{"formula": "a single Mo adatom on Co(0001) with In in a quarter of its top layer", "xc": "RPBE", "remark": "the same calculation in r2SCAN+rVV10 missed its lab check on metal adatoms; the added element's arrangement is assumed; one such structure, met by chance", "adsorption energy from the free atom, once it has entered or rearranged the surface [eV]": -4.747}
{"formula": "lone Ru adatom on the Bi-alloyed Cu(111) surface, with Bi in 25% of top-layer sites", "xc": "r2SCAN+rVV10", "remark": "this method missed its lab check on metal adatoms; functionals disagree on its spin; the added element's arrangement is assumed; one such structure, met by chance", "adsorption energy from the free atom, once it has entered or rearranged the surface [eV]": -5.538}
{"formula": "a single Ni adatom on bare tetragonal W2N(001), of the β-Mo2N type", "xc": "rev-vdW-DF2", "remark": "the same calculation in r2SCAN+rVV10 missed its lab check on metal adatoms; the program warned about an electronic state; the surface is metastable, as it has a lower form; one such structure, met by chance", "adsorption energy from the free atom, once it has entered or rearranged the surface [eV]": -4.884}
{"formula": "a single Ru adatom at an A step (with a square microfacet), with Bi in every third site of its edge, of Ru(0001)", "xc": "DFT (PBEsol)", "remark": "the same calculation in r2SCAN+rVV10 missed its lab check on metal adatoms; functionals disagree on its spin; the added element's arrangement is assumed; one such structure, met by chance", "adsorption energy from the free atom, once it has entered or rearranged the surface [eV]": -8.076}